Calculated properties

## clean Cu(111) surface, C atom (bonded to 4 C; one of 2 alike) of intact adsorbed 2,2,6,6-tetramethyl-3,5-heptanedione (enol), coverage 0.67 per nm²
r2SCAN+rVV10 results
minimum C–C bond length: 1.52 Å
d_max(C–C): 1.54 Å
vertical distance above the highest heavy atom of the adsorbate-free surface: 3.9 Å

## clean Ru(0001) surface, C atom (bonded to 3 C) of intact adsorbed Pt(MeCp)Me3, coverage 0.99 per nm²
r2SCAN+rVV10 results
remark: partly dissociated, with a bond stretched by over 18%; at best metastable, as a reacted form is lower
minimum C–C bond length: 1.36 Å
d_max(C–C): 1.48 Å
vertical distance above the highest heavy atom of the adsorbate-free surface: 3.0 Å

## clean h-La2O3(0001) surface, C atom (in C4F3; bonded to 2 C, and to La of the surface) of reacted hexafluorobutadiene (split into 3 × F (on La) and C4F3 (on La and O)), coverage 0.83 per nm²
r2SCAN+rVV10 results
remark: other products may be lower
minimum C–C bond length: 1.30 Å
d_max(C–C): 1.34 Å
bond length between adsorbate C and surface La: 3.11 Å
vertical distance above the highest heavy atom of the adsorbate-free surface: 2.5 Å

## bare (001) surface of monoclinic HfO2, C atom (bonded to 2 C and F) of intact adsorbed hexafluorobutadiene, coverage 0.95 per nm²
r2SCAN+rVV10 results
remark: the surface is metastable, as it has a lower form; at best metastable, as a reacted form is lower; a bond of the surface opens
minimum C–C bond length: 1.33 Å
d_max(C–C): 1.45 Å
C-F bond distance: 1.43 Å
vertical distance above the highest heavy atom of the adsorbate-free surface: 1.8 Å

## α-cristobalite SiO2(101) with 4.9 Q³ silanols/nm², C atom (in a molecule with no bond to the surface; bonded to 3 C and Ir) of intact adsorbed (1,5-cyclooctadiene)(ethylcyclopentadienyl)iridium, coverage 0.61 per nm²
r2SCAN+rVV10 results
minimum C–C bond length: 1.42 Å
d_max(C–C): 1.50 Å
C-Ir bond distance: 2.29 Å
vertical distance above the highest heavy atom of the adsorbate-free surface: 2.4 Å